When the reaction Mo(PhMe)2* + O* → Mo(PhMe)* + cyclo[C(CH3)(O)CHCHCHCHCH]* on Mo(110) is calculated with rev-vdW-DF2 (remark: this method puts whole depositions too far uphill), the reaction energy (each species adsorbed separately) is -1.54 eV.
When the reaction SiH4* → SiH3* + H* on Ru(0001) precovered with 7.9 O per nm² (1.02 nm² cell) is calculated with r2SCAN+rVV10//rev-vdW-DF2 (remark: not checked against measurements; it may split as it lands), the reaction energy (each species adsorbed separately) is 0.02 eV.
We ran optB88-vdW//r2SCAN+rVV10 on the reaction Ru(tmm)(CO)3 → Ru(tmm)(CO)2* + CO* (Ru(tmm)(CO)3 = tricarbonyl(trimethylenemethane)ruthenium) at a full inhibitor layer of HCOOH (bound by HCOOH → CHO2* + ½ H2; 5.6 per nm²), less one molecule per cell, on bare TiN(100) (1.78 nm² cell) (remark: not checked against measurements) and found that its reaction energy (from the separated reactants to the adsorbed products) is -0.06 eV.
We ran r2SCAN+rVV10//rev-vdW-DF2 on the elementary step CH$_3$I* + * → CH$_3$* + I* on TaSi$_2$(10-12) with Si termination (remark: not checked against measurements; the surface itself rearranges) and found that its reaction energy (each species adsorbed separately) is -1.89 eV.
When CHNH_ad → CNH_ad + H_ad on IrSi (011) (Si-terminated, axes b < a < c) is calculated with rev-vdW-DF2 (remark: not checked against measurements), the reaction energy (each species adsorbed separately) is 0.43 eV.
When the reaction O-SiMe3* + SiH2Cl2 → O-SiH2Cl* + SiMe3Cl (inhibitor's displacement; following O-H* + SiMe3(NMe2) → O-SiMe3* + HNMe2; the grafted Si is bonded to one O of the surface) on SiO$_2$(101) surface (α-cristobalite) bearing 4.9 OH/nm² as single silanols (lateral cell area of 1.63 nm²) is calculated with r2SCAN+rVV10 (remark: not checked against measurements; other bonds change too), the reaction energy (from the separated reactants to the separated products) is 0.02 eV, the reaction energy (from the separated reactants to the adsorbed products, before desorption) is -0.36 eV and the desorption energy of the gaseous product is 0.38 eV.
We ran optB88-vdW//rev-vdW-DF2 on the reaction NiCp2* + H* → Ni(Cp)* + CpH* on Ni/Si-terminated NiSi(111) (remark: this method puts whole depositions too far uphill) and found that its reaction energy (each species adsorbed separately) is -2.20 eV.
When the etch step (*Ge)2(*SiF)GeF + H(g) → (*Ge)(*SiF)GeHF + *Ge• (H• breaking the Ge-Ge back bond) on Si$_{0.5}$Ge$_{0.5}$(100)(2×1) with one F per dimer atom (A = 1.22 nm² per surface cell) is calculated with r2SCAN+rVV10 (remark: not checked against measurements; its electronic state is in doubt; one random arrangement of the alloy), the reaction energy (from the separated reactants to the product) is -1.20 eV and the reaction energy (from the separated reactants to the product, at the best site found) is -1.33 eV.
When the reaction SiF2I2* → SiFI2* + F* on Si-terminated Mo3Si(110) is calculated with r2SCAN+rVV10//rev-vdW-DF2 (remark: not checked against measurements), the reaction energy (each species adsorbed separately) is -0.27 eV.
We ran rev-vdW-DF2 on the reaction CH3C(C)NC(CH3)NC(CH2)CH2* → CH3C(N)NC(CH2)CH2* + CH3CC* on Cu(111) (remark: not checked against measurements) and found that its reaction energy (each species adsorbed separately) is 0.26 eV.
When the reaction Mo(CO)6 → Mo(CO)6* (between the inhibitors) at a full inhibitor layer of 2,2,6,6-tetramethyl-3,5-heptanedione (enol) (bound by Hthd → C11H19O2* + ½ H2; 1.3 per nm²) on bare (110) face of tungsten (slab cell with a surface area of 1.48 nm²) is calculated with rev-vdW-DF2//r2SCAN+rVV10 (remark: not checked against measurements), the reaction energy (from the separated reactants to the adsorbed products) is -3.16 eV.
When the reaction SiI3* → SiI2* + I* on Si-terminated C49-TiSi2(021) (axes a < c < b) is calculated with r2SCAN+rVV10//rev-vdW-DF2 (remark: not checked against measurements; the surface itself rearranges; an adsorbate has partly split), the reaction energy (each species adsorbed separately) is -0.90 eV.
When the reaction TaI* + H* → Ta* + HI* on N-terminated ε-TaN(10-11) is calculated with RPBE//rev-vdW-DF2 (remark: this method puts whole depositions too far uphill), the reaction energy (each species adsorbed separately) is 3.03 eV.
When the elementary step CH$_2$C(O)O* + O* → CHC(O)O* + OH* on Ir(211) is calculated with RPBE//rev-vdW-DF2 (remark: not checked against measurements), the reaction energy (each species adsorbed separately) is 0.26 eV.
We ran r2SCAN+rVV10 on the etch step (*Si)2(*SiCl)Si• + F2(g) → (*Si)2(*SiCl)SiF + F(g) (the dangling bond taking F from F2) on dimer-reconstructed Si(100)-(2×1) surface with each dimer atom capped by one Cl (A = 1.18 nm² per surface cell) (remark: not checked against measurements; other bonds change too) and found that its reaction energy (from the separated reactants to the separated products) is -4.09 eV.
When NCCN(a) → 2 CN(a) over Rh(111) is calculated with r2SCAN+rVV10//rev-vdW-DF2 (remark: not checked against measurements; the slab's lower magnetic state isn't used), the reaction energy (each species adsorbed separately) is -0.94 eV.